Computed values

Crystal; Symmetry; System; Theory; Remark; Result
alpha-As₂Te₃; #12; interstitial Cl atom; HSE06; this charge state isn't settled; "shortest Cl–Te bond length, q = +1 2.46 Å; shortest Cl–Te bond length, q = -1 3.00 Å"
hexagonal MoTe₂; -; interstitial Cl atom; DD-RSH-CAM; -; "shortest Cl–Te bond length, q = +1 2.31 Å; shortest Cl–Te bond length, q = -1 2.90 Å"
rhombohedral Bi2Te3; R-3m; interstitial Cl; DD-RSH-CAM; this charge state isn't settled; shortest Cl–Te bond length, q = +1 2.58 Å